{"compound": "InGaZnO4 in the amorphous phase", "system": "Zn atom (bonded to 4 O; 3.41 Å from the defect) at interstitial H (charge -1; as a hydroxyl; nearest metals Ga at 2.2 Å, Zn at 2.3 Å, Ga at 2.7 Å, Ga at 2.7 Å and In at 3.0 Å)", "method": "r2SCAN", "remark": "such values missed their lab check; a learned potential made the glass; metals trap two of the electrons, and in HSE06 such forms are almost never as stable as charge +1; the sign means little, as η is near 1", "electric quadrupole interaction constant C_Q(⁶⁷Zn) [MHz]": -24.8, "electric-field-gradient (EFG) asymmetry η": 0.95}